When O-site S adjacent to O-site S (S_O–S_O) in m-HfO2 (charge -1, spin 1/2, on the O site with 3 Hf at a mean 2.08 Å and the O site with 3 Hf at a mean 2.08 Å, about C1 symmetry, nucleus: Hf with 7 O at 2.04 to 2.28 Å, 3.35 Å from the atom with the most spin) is calculated with PBEsol on HSE06 geometries (remark: hardly checked against measurements for such a metal; the orbital term is left out, and may be large; the isotropic part lacks core polarization), the isotropic component of the ¹⁷⁷Hf hyperfine tensor is -3.34 MHz and the dipolar ¹⁷⁷Hf hyperfine coupling constant T (A∥ = a_iso + 2T) is 1.97 MHz.